DFT results

MoCrAsP3 (space group Cm)
functional: PBEsol+DMFT
largest persistent d-electron local moment in the paramagnet: 0.283 μ_B
maximum equal-time d-shell moment: 1.918 μ_B
quasiparticle mass enhancement: 1.198

orthorhombic NiPt2Ta (space group Pmmn, #59), (100) facet, film 6.6 angstroms in thickness
functional: SG4
near-Fermi-level density of states (DOS, window half-width ≈ 0.2 eV): 0.488 states/eV per atom

hexagonal GeNiPd (space group P-62m, #189)
functional: MACE-MPA-0 (machine-learned potential)
elastic modulus C44: 62.34 GPa
ν_VRH: 0.355
longitudinal wave velocity of the polycrystalline aggregate: 4.803 km/s
S-wave velocity of the polycrystalline material: 2.279 km/s
elastic Debye temperature θ_D: 318.8 K

Y2RuFeSi2 (space group P-4m2), Ga substituting for Si, 1 in 8
functional: r2SCAN meta-GGA
lattice parameter along the a axis: 4.152 Å
unit-cell edge length c: 6.465 Å
average distance from the impurity site to the 4 nearest atoms: 2.491 Å
ΔV_atom/V_atom: 0.879 %

RbLi2F3 (space group I4/mmm), (100) surface, 7.7 Å film
functional: WC
ionization energy: 6.79 eV

tetragonal Au2SrZn2 (space group I4/mmm, #139), (100) facet, film 6.3 angstroms in thickness
functional: HSE06 hybrid DFT
computed energy gap: 0.00 eV

monoclinic Cd3Mg2STe4 (space group Cm, #8), Au(Mg), sublattice concentration 1/6
functional: SOGGA
remark: doubtful: it includes the strain energy of another functional's geometry
substitution energy: 2.58 eV

hexagonal SrTe (space group P63/mmc, #194), (11-20) facet, film 11.5 angstroms in thickness
functional: sX-LDA
remark: doubtful: it includes the strain energy of another functional's geometry
surface energy per unit area: 0.63 J/m²

tetragonal Ag5AuHf4Pd2 (space group I4mm, #107)
functional: r2SCAN meta-GGA
computed energy gap: 0.00 eV

orthorhombic Al5Co4Ir (space group Cmmm, #65)
functional: HISS
near-Fermi-level density of states (DOS, window half-width ≈ 0.2 eV): 0.206 states/eV per atom

cubic InPd (space group Pm-3m, #221)
functional: SevenNet-l3i5 (machine-learned potential)
Hill shear modulus: 7.34 GPa
Hill-averaged Young's modulus: 21.55 GPa
elastic modulus C11: 115.2 GPa
elastic modulus C12: 114.8 GPa
elastic modulus C44: 23.57 GPa
ν_VRH: 0.469

BrIn4S5, 2D sheet, middle dopant–dopant configuration
functional: HSE06 hybrid DFT
remark: doubtful: it includes the strain energy of another functional's geometry
pair interaction energy E_int (negative values indicate attraction): -0.242 eV

Cu2NiSnO4 (space group P2/m), neutral O interstitial, 32-atom cell
functional: r2SCAN meta-GGA
computed largest energy gap near the Fermi level: 0.388 eV
computed gap between the highest occupied and lowest unoccupied levels: 0.388 eV

Y8Te (space group P-62m), neutral Te interstitial, 27-atom cell
functional: HSE06 hybrid DFT
near-Fermi-level density of states (DOS, window half-width ≈ 0.4 eV): 0.825 states/eV per atom

ZnSi2O5 (space group Cmcm), (001) surface, 9.7 Å film
functional: r2SCAN meta-GGA
surface energy per unit area: 0.70 J/m²

Ru2Ni3Al5 (space group Cmmm), (100) surface, 8.1 Å film
functional: r2SCAN meta-GGA
near-Fermi-level density of states (DOS, window half-width ≈ 0.2 eV): 0.622 states/eV per atom